DFT results

According to r2SCAN meta-GGA, In₄BiSb₃ [I4mm, no. 107] (remark: doubtful: it relaxed to a cell whose proportions differ from the given one's by over 8%) has a calculated band gap of 0.00 eV.